DFT results

LaBi [Fm-3m] / r²SCAN+rVV10 / shear modulus 31 GPa / Young's modulus 78 GPa
Cs2GeO2Se [P-1] / r²SCAN+rVV10 / shear modulus 9 GPa / Young's modulus 23 GPa
NiVTe2 [Pmna, #53] / r2SCAN / shear modulus 13 GPa / Young's modulus 33 GPa
RbTaO3 [Pm-3m, #221] / r2SCAN / shear modulus 138 GPa / Young's modulus 339 GPa
Hf4CN2 [C2/m, #12] / r2SCAN / shear modulus 136 GPa / Young's modulus 339 GPa
Zr2Ni2Si3 [Cmcm] / r2SCAN / shear modulus 101 GPa / Young's modulus 254 GPa
In5P3S3 [Cm, #8] / r²SCAN+rVV10 / shear modulus 22 GPa / Young's modulus 57 GPa
G-phase Sc6Ni16Ge7 / r2SCAN / shear modulus 76 GPa / Young's modulus 198 GPa
SrGeSe2 [Pnma, #62] / r²SCAN+rVV10 / shear modulus 14 GPa / Young's modulus 36 GPa
HfTaAl6 [P4/mmm, #123] / r2SCAN / shear modulus 107 GPa / Young's modulus 251 GPa
Sc2ZrTe4 [C2/m, #12] / r²SCAN+rVV10 / shear modulus 33 GPa / Young's modulus 83 GPa
ZnMoN2 [P63mc] / r2SCAN / shear modulus 125 GPa / Young's modulus 323 GPa